{"formula": "monoclinic ZrO₂", "case": "substitutional Ru on the Zr site, charge +2, spin 1, about C1 symmetry, nucleus: O with 1 Ru at 2.03 Å and 3 Zr at 2.23 to 2.40 Å, 2.03 Å from the atom with the most spin", "xc": "DFT-HSE06", "remark": "the ground state is unsure", "p-projected spin magnetization within the atom's PAW sphere [electrons]": 0.058}
{"formula": "interstitially incorporated Rh in amorphous As₂Se₃", "case": "charge +2, mean over cells' lowest sites", "xc": "DFT-r2SCAN", "remark": "a learned potential made the glass; the guest binds to a flaw of the glass in some cells; charge or spin leaves the guest in some cells", "Rh Bader charge [e]": 0.17, "total spin magnetic moment [Bohr magnetons]": 1}
{"formula": "hydroxylated hexagonal La2O3(0001), with 10.0 OH per nm²", "case": "reaction O-H* + O-Ta(NtBu)(NEt2)2* → (O)2Ta(NtBu)(NEt2)* + HNEt2 (later ligand exchange; following O-H* + Ta(NtBu)(NEt2)3 → O-Ta(NtBu)(NEt2)2* + HNEt2; the grafted Ta is bonded to one O and one OH of the surface), 1.20 nm² cell", "xc": "transition-state theory on r2SCAN+rVV10", "remark": "this method missed its lab check on barriers; may be largely strain; other bonds change too; the products lie above the transition state", "log10 of the rate constant in s⁻¹ at 100 °C": 8.2, "log10 of the rate constant in s⁻¹ at 200 °C": 9.1, "log10 of the rate constant in s⁻¹ at 300 °C": 9.7, "log10 of the rate constant in s⁻¹ at 400 °C": 10.1}
{"formula": "SiF₃N(CH₃)₂* → N(CH₃)₂* + SiF₃* on Co/Si-terminated CoSi₂(110)", "xc": "r2SCAN+rVV10//rev-vdW-DF2", "remark": "the same calculation in rev-vdW-DF2 missed its lab check; a lower path, on which other bonds change too, may exist", "activation barrier relative to the adsorbed reactant [eV]": 0.68, "transition-state energy relative to the gas-phase reactant [eV]": -0.06}
{"formula": "gaseous NMe", "case": "name: methylnitrogen", "xc": "binary-encounter-Bethe (BEB) theory on G0W0 levels//ωB97X-D3(BJ)", "remark": "not checked against measurements", "total ionization cross section at an incident electron energy of 100 eV [Å²]": 4.74, "total ionization cross section at an incident electron energy of 200 eV [Å²]": 3.84, "total ionization cross section at an incident electron energy of 500 eV [Å²]": 2.29, "total ionization cross section at an incident electron energy of 1000 eV [Å²]": 1.40}
{"formula": "monoclinic HfO2(001) on amorphous SiO2", "case": "O atom (bonded to 2 Si at 1.63 to 1.66 Å with an angle of 118°; 5.2 Å from the defect's centre; 1.2 Å into the amorphous SiO2 from the interface) at an O vacancy (charge 0; 2.5 Å into the monoclinic HfO2 from the interface) in a stack", "xc": "DFT-HSE06", "remark": "one small model of the interface", "q_IAO(O) in the ground state [e]": -0.93}
{"formula": "the second intermediate in the aqueous cleavage of the Si-O bond of SiF3-OSi(OH)3 (a cluster model of SiO2) by HF2⁻", "case": "1 further explicit water, etchant at 1 mol/L, associative path; at this point: adduct", "xc": "B3LYP-D4/C-PCM", "distance between the central Si and the leaving O [Å]": 1.753}
{"formula": "Pca2₁ HfO₂ with 6.25% Li on cation sites, compensated by vacancies on 4.69% of O sites", "case": "stress-free, one quasi-random Hf30Li2O61 cell", "xc": "r2SCAN+rVV10", "effective number of nearest neighbors of Li": 4.1, "mean Li bond length [Å]": 2.036, "effective number of nearest neighbors of Hf": 6.5, "mean Hf bond length [Å]": 2.120, "effective number of nearest neighbors of O": 3.4, "mean O bond length [Å]": 2.118}
{"formula": "lanthanum–lead neutral-atom pair in isolation", "case": "lowest electronic state found, positive if the Pb end is positive", "xc": "scalar-relativistic r2SCAN", "dipole moment at R = 0.9 Å [D]": 0.44, "dipole moment at R = 1 Å [D]": -1.50, "dipole moment at R = 1.1 Å [D]": -2.43, "dipole moment at R = 1.2 Å [D]": -3.90, "dipole moment at R = 1.3 Å [D]": -5.29, "dipole moment at R = 1.4 Å [D]": -6.06}
{"formula": "Ti-substituted Pbca Hf₀.₂₅Zr₀.₇₅O₂ (antipolar orthorhombic), Ti/(all cations) = 6.25%", "case": "stress-free, one quasi-random Zr23Hf7Ti2O64 cell", "xc": "r2SCAN+rVV10", "remark": "not checked against measurements", "energy relative to the polar orthorhombic Pca2_1 phase [meV per formula unit]": -11.8}
{"formula": "Zn2SnO4 (P4122) with Sb on 6.25% of the Sn sites (7.7×10²⁰ cm⁻³)", "case": "periodic array of neutral dopants, at the undoped r2SCAN lattice, no spin-orbit coupling", "xc": "TASK on r2SCAN geometries", "remark": "the same calculation in HSE06 missed its lab check", "height of the Fermi level above the valence band top [eV]": 3.667, "upward shift of the absorption onset energy [eV]": 0.766, "m*e,opt [m0]": 0.420, "unscreened plasma frequency [eV]": 1.59}
{"formula": "ordered Hf₀.₅Zr₀.₅O₂", "sg": "Pc", "case": "substitutional Ta on the Hf site neighboring substitutional Al on the Hf site, an ordered alloy, in its lowest form at each charge", "xc": "DD-r2SCAN", "remark": "the supercell may bias an open shell's anisotropy; not checked against measurements", "algebraically smallest eigenvalue of Pij, the elastic dipole tensor, in the -1 charge state with EF at the valence-band edge (positive if the crystal expands) [eV]": -9.3, "elastic dipole tensor, middle principal component, q = -1, EF at VBM, positive if the defect expands the lattice [eV]": -7.4, "largest elastic dipole eigenvalue at charge -1, Fermi energy at the valence-band maximum (positive if the lattice expands) [eV]": 1.9}
{"formula": "Q³ α-cristobalite SiO₂(101) surface (4.9 SiOH nm⁻²)", "case": "band of the O-H stretch of OH bonded to Si (one mode per cell) at the reacting site before the step O-SiMe3* + AlMe3 → O-AlMe2* + SiMe4 (earlier: SiMe3(NMe2) binds at O-H and loses NMe2 as HNMe2), 1.6 nm² cell", "xc": "r2SCAN+rVV10", "remark": "such values missed their lab check in r2SCAN+rVV10", "harmonic vibrational frequency [cm⁻¹]": 3783, "ν_anh (Morse estimate) [cm⁻¹]": 3594, "harmonic wavenumber after deuteration (H → D) [cm⁻¹]": 2755}
{"formula": "interstitial O near the interface of amorphous Al2O3 on amorphous InGa3Zn2O8", "case": "1.9 Å into the amorphous InGa3Zn2O8 from interface 1, bonded to 2 Ga + 1 Zn at charge +1, bonded to 1 Ga + 1 In + 1 Zn at charge -2, Fermi level at the VBM of amorphous InGa3Zn2O8, against O2 molecules", "xc": "DFT-HSE06", "remark": "one site in one model; its depth differs with its charge; not checked against measurements", "formation energy of the defect with charge q = -1 [eV]": 3.52}
{"formula": "amorphous InGaZnO₄ with 6.9 OH/nm²", "case": "those unreacted O-H bonds that were held in place (4 per cell) around the step O-H* + Si(OEt)4 → O-Si(OEt)3* + EtOH, 1.2 nm² cell", "xc": "finite-field PBEsol", "remark": "not checked against measurements; one small patch, and a learned potential made the glass; the product may have lower forms; each bond is taken as a local mode", "total integrated IR intensity of their stretching bands after the step (out-of-plane polarization) [km/mol]": 50}
{"formula": "amorphous In-Ga-O with In:Ga = 1:2", "case": "O atom (bonded to 3 In and 1 Ga at 1.90 to 2.28 Å), defect-free, quenched sample 7", "xc": "LAK on r2SCAN geometries", "remark": "such values missed their lab check; a learned potential made the glass", "¹⁷O NMR quadrupolar coupling parameter C_Q [MHz]": 1.97}